crystal  symmetry  system  method  remark  result  lab value
In2AsP  P3m1  (11-20) surface, 8.4 Å film  BLYP  -  ionization potential 4.98 eV  -
Sb₂Te₃  R3̄m, No. 166  two-dimensional structure, 1-layer slab  CHGNet 0.3.0+D3(BJ) (machine-learned potential)  -  cleavage energy 0.38 J/m^2  -
InAlO3  P63/mmc  (10-10) surface, 8.5 Å film  PBE+D3  doubtful: it includes the strain energy of another functional's geometry  specific surface energy 1.25 J/m^2  -
TiS  -  (11-20) film, about 8 Å thick  DFT-r2SCAN  -  work function 3.66 eV  -
Al₃GaB₂As₆  Cm, No. 8  neutral vacant As site (site 2 of 6), simulation box of 36 atoms  DFT-PBE  -  avg. 1NN radial relaxation around the defect (+ outward, − inward) -0.407 Å; maximum atomic displacement in the host lattice 0.481 Å  -
MgSrO₂(001) surface  Pnma, No. 62  11.4 Å slab  DFT-PBE  -  E_vac − E_CBM 2.83 eV  -
InGaO3  R3c  -  DFT-r2SCAN  -  Voigt–Reuss–Hill shear modulus 81.57 GPa; Young's modulus (Voigt–Reuss–Hill average) 213.6 GPa; elastic modulus C11 347.2 GPa; elastic modulus C12 167.3 GPa; elastic modulus C13 108.0 GPa; elastic modulus C33 254.4 GPa  -
hexagonal CuS  -  -  PET-OMat-S (machine-learned potential)  -  formation enthalpy -0.20 eV/atom  formation enthalpy -53.1 kJ/mol (298 K)
Nb₃TaN₄  Pmm2, No. 25  -  HSEsol  -  calculated E_LUMO − E_HOMO 0.000 eV  -
NbTaN₂  P6̄m2, No. 187  -  DFT-PBE  -  K_0 327 GPa  -
Ga₄In₂SeS₅  -  Ge on the Ga site (site 1 of 4) in a sheet, substituted fraction x = 1/12  DFT-PBEsol  doubtful  total spin magnetic moment of the cell 0.500 μB; max. atomic spin moment m_s 0.104 μB  -
Co  Fm-3m  (001) surface, 8.7 Å film  DFT-PBEsol  -  magnetic moment 1.69 μ_B/atom  -
HgCdS₂  P4̄m2, No. 115  -  DFT-r2SCAN  -  calculated maximum gap around the Fermi energy 0.607 eV; calculated E_LUMO − E_HOMO 0.607 eV  -
chalcopyrite GaAgTe₂  -  -  HSE06@PBE  -  calculated energy band gap 1.11 eV  band gap 1.32 eV (chalcopyrite, 300 K)
zinc-blende HfN  -  C on the N site, substituted fraction x = 1/16  DFT-PBEsol  -  energy of substitution 2.11 eV  -
NbSi₂  P3₂12, No. 153  neutral vacant Nb site, simulation box of 27 atoms  RPBE  -  D(E) averaged from about 0.4 eV below to about 0.4 eV above E_F 0.327 states/eV per atom  -
diamond cubic Si  Fd-3m  (111) surface, 15.7 Å film, hydrogen-capped  DFT (LDA)  -  ionization potential 4.83 eV  -
GeSiO₄  Cmmm, No. 65  Cl on the O site (next to 1 Ge and 2 Si), substituted fraction x = 1/16  DFT-r2SCAN  doubtful  total spin magnetic moment of the cell 0.000 μB; max. atomic spin moment m_s 0.000 μB  -
GeBi₂S₂Te₂  R3m, No. 160  two-dimensional structure, 1-layer slab  DFT-HSE06  doubtful: the step to a band edge, which was taken from another method's bands, may not hold here  calculated energy band gap 0.30 eV  -
HgCdTe₂(112̄0) surface  P3m1, No. 156  6.9 Å slab  DFT-r2SCAN  -  ionization potential 5.52 eV  -
orthorhombic MgSiN2  Pna21  (100) surface, 10.6 Å film  DFT-PBE  -  mean nearest-neighbor separation 1.790 Å; film thickness (nucleus to nucleus) 9.056 Å; minimum interatomic distance 1.650 Å  -
Cd₅Se₂Te₃  Cm, No. 8  neutral Se antisite on the Te site (site 2 of 3), simulation box of 30 atoms  DFT-PBEsol  -  avg. 1NN radial relaxation around the defect (+ outward, − inward) -0.133 Å; maximum atomic displacement in the host lattice 0.138 Å  -
SnGeO₄  Pmn2₁, No. 31  Sb on the Sn site, substituted fraction x = 1/4  DFT-PBEsol  doubtful  energy of substitution 1.46 eV  -
Ge₅SiN₈  I4̄, No. 82  neutral N self-interstitial, simulation box of 28 atoms  DFT-PBE  -  maximum atomic displacement in the host lattice 0.456 Å  -
Be4MnRu  P63mc  -  DFT-PBEsol  -  D(E) averaged from about 0.4 eV below to about 0.4 eV above E_F 0.419 states/eV per atom; spin polarization near the Fermi level 40.64 %; max. atomic spin moment m_s 2.465 μB  -
NiPtRu₂(112̄0) surface  P3m1, No. 156  6.7 Å slab  DFT (LDA)  -  work function 4.76 eV  -
HfMoN2  P-6m2  neutral N vacancy, 36-atom cell, from the pure elements  DFT-PBE  -  formation enthalpy 0.44 eV  -
Zr3C2  R-3c  (0001) surface, 5.4 Å film  vdW-DF-C09  doubtful: it includes the strain energy of another functional's geometry  specific surface energy 2.87 J/m^2  -
1T-TiSe₂  -  two-dimensional structure, 3 ML  DFT (LDA)  -  D(E) averaged from about 0.2 eV below to about 0.2 eV above E_F 0.319 states/eV per atom  -
CuCo(100) surface  C2/m, No. 12  8.2 Å slab  MEAM (force field)  -  specific surface energy 1.49 J/m^2  -
Bi4I3Br  Cm  Pb substituting for Bi (site 3 of 4), 1 in 12  BLYP+D3  doubtful: it includes the strain energy of another functional's geometry  energy of substitution -0.37 eV  -
Zn₃SSeTe(010) surface  Cm, No. 8  6.1 Å slab  DFT-PBE  -  specific surface energy 0.30 J/m^2  -